{"compound": "Cu3Hg2I7", "space_group": "C222_1", "method": "r2SCAN+rVV10", "modulus of elasticity in shear [GPa]": 9, "Young's modulus [GPa]": 24}
{"compound": "K2O3Sn2", "space_group": "Pmna", "method": "r2SCAN+rVV10", "modulus of elasticity in shear [GPa]": 23, "Young's modulus [GPa]": 55}
{"compound": "AlFe3Pt4", "space_group": "P4/mmm", "method": "DFT (r2SCAN)", "modulus of elasticity in shear [GPa]": 88, "Young's modulus [GPa]": 233}
{"compound": "C3MnO6Ti6", "space_group": "P-31m", "method": "DFT (r2SCAN)", "modulus of elasticity in shear [GPa]": 83, "Young's modulus [GPa]": 210}
{"compound": "ordered Y2Mg0.25Cd0.75Se4", "space_group": "P-4m2", "method": "r2SCAN+rVV10", "modulus of elasticity in shear [GPa]": 19, "Young's modulus [GPa]": 52}
{"compound": "BaHf2O6Pb", "space_group": "Fm-3m", "method": "DFT (r2SCAN)", "modulus of elasticity in shear [GPa]": 103, "Young's modulus [GPa]": 260}
{"compound": "Li2N9Sc3Zr5", "space_group": "P2/m", "method": "DFT (r2SCAN)", "modulus of elasticity in shear [GPa]": 159, "Young's modulus [GPa]": 381}
{"compound": "La2TiN3", "space_group": "C2/c", "method": "DFT (r2SCAN)", "modulus of elasticity in shear [GPa]": 59, "Young's modulus [GPa]": 154}